Q: What does HSE06 give for electrons in Ba2TbSbO6 (space group Fm-3m)?
A: The Seebeck coefficient S at T = 600 K and doping concentration 1e+18 cm⁻³ is -459 uV/K, the Seebeck coefficient S at T = 600 K and doping concentration 1e+19 cm⁻³ is -266 uV/K and the Seebeck coefficient S at T = 600 K and doping concentration 1e+20 cm⁻³ is -109 uV/K.